Calculated properties

DFT (PBEsol) predicts that orthorhombic NbNiCu2 [Pmmn] has a θD from the mean sound velocity of 397.5 K.

DFT (PBEsol) gives InScN2 [I-42d] a θD from the mean sound velocity of 394.6 K.